Calculated properties

Q: What does DFT (PBEsol) give for an iridium-on-aluminum substitution in Rh2O3(II)-type alumina (on 1 of 16 sublattice sites)?
A: The theoretical widest gap near the Fermi level is 3.066 eV and the theoretical gap between filled and empty levels is 3.066 eV.
Experimentally, undoped Al2O3 (α, R-3c) has a band gap of 8.8 eV (direct).